Calculated properties

Q: What does MACE-MPA-0 (machine-learned potential) give for trigonal TiO2(10-11) (P3_121) (3.9-Å-thick slab)?
A: The surface energy is 0.49 J/m^2.
When TiO2 (rutile, P42/mnm) is measured, the mean surface energy is 2.2 J/m² (calorimetry).

Task: estimate the r2SCAN+rVV10 result for a neutral Se-on-S antisite (site 5 of 5) in W4S5Se3 (P1) (24-atom cell, from the pure elements) (remark: doubtful: it includes the strain energy of another functional's geometry).
Answer: energy of formation 0.67 eV

Task: estimate the DFT (PBE) result for anti-CdI2-type Ti2O (P-3m1).
Answer: ΔHf -1.80 eV per atom

Task: estimate the hybrid DFT (HSE06) result for trigonal InAl2AsSb2(11-20) (P3m1) (4.4-Å-thick slab).
Answer: electron affinity χ 3.48 eV

Q: What does DFT (PBE) give for Mg substituting for Co in InCoO3 (P63/mmc) (1 in 6) (remark: doubtful)?
A: The net magnetic moment of the simulation cell (spin only) is 8.916 μB.

Q: What does DFT (PBE) give for tetragonal InBi(100) (P4/nmm) (12.4-Å-thick slab)?
A: The surface energy is 0.40 J/m^2.

Task: estimate the DFT (PBEsol) result for monoclinic ordered Si0.5Ge0.5 (C2/c).
Answer: theoretical band gap 0.43 eV
In experiments on Si0.5Ge0.5 (alloy, amorphous), the optical gap is 1.45 eV (film, hydrogenated a-Si,Ge:H, about 50 at.% Ge, glow discharge, Tauc plot).

Q: What does DFT (r2SCAN) give for monoclinic MgZn3S3Se (Pm)?
A: The me* is 0.20 m₀.

Q: What does DFT (r2SCAN) give for a Pb_Ba^0 center in tetragonal Ba2PbTiO6 (P4mm) (40-site supercell, all Δμ = 0 relative to the elemental phases)?
A: The energy of formation is 4.41 eV.

Task: estimate the DFT (r2SCAN) result for milotaite (PdSbSe).
Answer: ΔHf -0.45 eV per atom

Q: What does SevenNet-l3i5 (machine-learned potential) give for orthorhombic RuIr3O8(010) (Cmmm) (9.5-Å-thick slab)?
A: The surface energy is 1.38 J/m^2.

Q: What does DFT (PBE) give for tetragonal RuCoAl2(110) (P4/mmm) (6.2-Å-thick slab) (remark: doubtful: it includes the strain energy of another functional's geometry)?
A: The surface energy is 2.19 J/m^2.